First-principles data

We ran MACE-MPA-0 (machine-learned potential) on C2TaZr (Fd-3m) and found that its heat of formation is -0.83 eV atom⁻¹.
When AlAs6GaSc4 (P3m1) is calculated with GGA-PBE (remark: doubtful: it includes the strain energy of another functional's geometry), the heat of formation is -0.70 eV atom⁻¹.